DFT results

1. Mn2Pd6B in Fm-3m: r2SCAN meta-GGA field gradient Vzz (Mn) 0.00 ×10²¹ V/m², field gradient Vzz (Pd) -1.74 ×10²¹ V/m², field gradient's asymmetry (Pd) 0.00, quadrupole coupling size (Pd) 27.7 MHz, highest NQR line (Pd) 8.31 MHz, field gradient Vzz (B) 0.00 ×10²¹ V/m²